{"formula": "CaAl2Te4", "sg": "I422", "case": "(110) biaxial strain, ε = +2%", "xc": "DFT-PBEsol", "volume [Å³/atom]": 31.1}
{"formula": "SrTiSb2", "sg": "R-3m", "xc": "DFT-PBEsol", "volume [Å³/atom]": 27.1}